First-principles data

* ordered Cs₀.₅K₀.₅AuTe in P3̄m1: r2SCAN+rVV10 ratio of absorption cross-section to particle volume for a small sphere suspended in water at wavelengths of 400 to 700 nm 6.4 μm²/μm³, ratio of absorption cross-section to particle volume for a small sphere suspended in water at wavelengths of 700 to 1350 nm 4.8 μm²/μm³
* Zr₆PtGa in Pm3̄: r²SCAN ratio of absorption cross-section to particle volume for a small sphere suspended in water at wavelengths of 400 to 700 nm 15 μm²/μm³, ratio of absorption cross-section to particle volume for a small sphere suspended in water at wavelengths of 700 to 1350 nm 3.3 μm²/μm³
* Y₂CoRhAl₄ in Amm2: r²SCAN ratio of absorption cross-section to particle volume for a small sphere suspended in water at wavelengths of 400 to 700 nm 17 μm²/μm³, ratio of absorption cross-section to particle volume for a small sphere suspended in water at wavelengths of 700 to 1350 nm 6.1 μm²/μm³
* La2RhSn8 in P4/mmm: r²SCAN ratio of absorption cross-section to particle volume for a small sphere suspended in water at wavelengths of 400 to 700 nm 12 μm²/μm³, ratio of absorption cross-section to particle volume for a small sphere suspended in water at wavelengths of 700 to 1350 nm 2.8 μm²/μm³
* Y2GaP in Cmcm: r²SCAN ratio of absorption cross-section to particle volume for a small sphere suspended in water at wavelengths of 400 to 700 nm 13 μm²/μm³, ratio of absorption cross-section to particle volume for a small sphere suspended in water at wavelengths of 700 to 1350 nm 8.1 μm²/μm³
* TiCu2Zn in Fm-3m: r²SCAN ratio of absorption cross-section to particle volume for a small sphere suspended in water at wavelengths of 400 to 700 nm 17 μm²/μm³, ratio of absorption cross-section to particle volume for a small sphere suspended in water at wavelengths of 700 to 1350 nm 6.6 μm²/μm³
* Ta₂NiB₃ in Fmmm: r²SCAN ratio of absorption cross-section to particle volume for a small sphere suspended in water at wavelengths of 400 to 700 nm 12 μm²/μm³, ratio of absorption cross-section to particle volume for a small sphere suspended in water at wavelengths of 700 to 1350 nm 5.7 μm²/μm³
* La₄SnPSe₂ in P2/m: r2SCAN+rVV10 ratio of absorption cross-section to particle volume for a small sphere suspended in water at wavelengths of 400 to 700 nm 14 μm²/μm³, ratio of absorption cross-section to particle volume for a small sphere suspended in water at wavelengths of 700 to 1350 nm 8.1 μm²/μm³
* Sr₂NiZn₇ in P4̄m2: r²SCAN ratio of absorption cross-section to particle volume for a small sphere suspended in water at wavelengths of 400 to 700 nm 20 μm²/μm³, ratio of absorption cross-section to particle volume for a small sphere suspended in water at wavelengths of 700 to 1350 nm 4.1 μm²/μm³
* SrAg4Au in F-43m: r²SCAN ratio of absorption cross-section to particle volume for a small sphere suspended in water at wavelengths of 400 to 700 nm 33 μm²/μm³, ratio of absorption cross-section to particle volume for a small sphere suspended in water at wavelengths of 700 to 1350 nm 4.5 μm²/μm³
* Ba₃Pt₈Au in R3m: r²SCAN ratio of absorption cross-section to particle volume for a small sphere suspended in water at wavelengths of 400 to 700 nm 15 μm²/μm³, ratio of absorption cross-section to particle volume for a small sphere suspended in water at wavelengths of 700 to 1350 nm 5.9 μm²/μm³
* Cu₅Ga in C2/m: r²SCAN ratio of absorption cross-section to particle volume for a small sphere suspended in water at wavelengths of 400 to 700 nm 26 μm²/μm³, ratio of absorption cross-section to particle volume for a small sphere suspended in water at wavelengths of 700 to 1350 nm 0.88 μm²/μm³
* Zr₃Ag₅ in P4/mmm: r²SCAN ratio of absorption cross-section to particle volume for a small sphere suspended in water at wavelengths of 400 to 700 nm 17 μm²/μm³, ratio of absorption cross-section to particle volume for a small sphere suspended in water at wavelengths of 700 to 1350 nm 3.8 μm²/μm³
* Ba₄GaAs₄ in P4₂/nmc: r2SCAN+rVV10 ratio of absorption cross-section to particle volume for a small sphere suspended in water at wavelengths of 400 to 700 nm 9.9 μm²/μm³, ratio of absorption cross-section to particle volume for a small sphere suspended in water at wavelengths of 700 to 1350 nm 4.9 μm²/μm³
* Pt3InGa2 in P21/m: r²SCAN ratio of absorption cross-section to particle volume for a small sphere suspended in water at wavelengths of 400 to 700 nm 16 μm²/μm³, ratio of absorption cross-section to particle volume for a small sphere suspended in water at wavelengths of 700 to 1350 nm 5.5 μm²/μm³
* BaMgAg2 in R-3m: r²SCAN ratio of absorption cross-section to particle volume for a small sphere suspended in water at wavelengths of 400 to 700 nm 41 μm²/μm³, ratio of absorption cross-section to particle volume for a small sphere suspended in water at wavelengths of 700 to 1350 nm 5.8 μm²/μm³